Calculated properties

Crystal & System & Theory & Remark & Result \\
\hline
α-cristobalite SiO$_{2}$(101) with 4.9 × 10¹⁴ F atoms per cm² & ligand transfer F* + PCl3 → Cl* + PFCl2, which hands Cl to a top Si atom (originally bonded to 3 O and 1 F), 1.63 nm^2 surface supercell & HSE06-D3(BJ)//r²SCAN+rVV10 & r2SCAN+rVV10 missed its lab check on barriers & energy barrier from the adsorbed state 2.28 eV; TS energy relative to separated reactants 1.89 eV; activation energy of the reverse reaction, measured from the adsorbed products 1.95 eV; largest cumulative energy rise from any state to a later one on the reaction and desorption pathway 2.28 eV \\
otherwise Cl-covered Ge(001) with a (2×1) reconstruction & reaction F* + H* → HF(g) (recombinative desorption) at the two atoms of one dimer (Ge-F and Ge-H), periodic surface cell, 2.56 nm² & r²SCAN+rVV10 & this method missed its lab check on barriers & E$_{act}$ 1.71 eV; reverse reaction barrier relative to the adsorbed product state 0.69 eV \\
β-Si$_{3}$N$_{4}$(0001) (NH$_{2}$: 6.0/nm², NH: 6.0/nm²) & reaction N-H* + ZnMe2 → N-ZnMe* + CH4 (first ligand exchange), slab area 1.50 nm² per cell & HSE06-D3(BJ)//r²SCAN+rVV10 with a CCSD(T) cluster correction & r2SCAN+rVV10 missed its lab check on barriers & reaction barrier with respect to the adsorbed initial state 1.39 eV; E$_{TS}$ relative to the separated reactants 0.70 eV; reverse barrier height measured from the adsorbed product state 1.80 eV; overall barrier E$_{b}$ (biggest climb from any state to a downstream state, up to and including desorption) 1.39 eV \\
Si(111) with a single hydrogen atom chemisorbed on each first-layer silicon atom & etch step (*Si)2SiI2 → the surface without it + SiI2(g) (SiI2 leaving; once the site has reacted with 1 HI), supercell cross-section 1.15 nm² & RPBE//r²SCAN+rVV10 & r2SCAN+rVV10 missed its lab check on barriers; the saddle may be that of another motion & forward barrier height ΔE‡ 1.74 eV; max(E$_{later}$ − E$_{earlier}$) over all pairs of states on the reaction pathway, desorption included 1.78 eV \\